HfTe2 [P-3m1], sheet, 2 layers by optB88-vdW → DOS within ~0.2 eV of EF 0.147 states/eV per atom
1T-palladium ditelluride by DFT-PBE → DOS within ~0.2 eV of EF 0.495 states/eV per atom, mean Fermi speed 6.318 10⁵ m/s
AuIn4 [C2/m], (100) surface, 6.0 Å film by rSCAN → DOS within ~0.2 eV of EF 0.447 states/eV per atom
orthorhombic dinickel silicide(010) slab, thickness t = 3.7 Å by DFT-PBEsol → DOS within ~0.2 eV of EF 0.955 states/eV per atom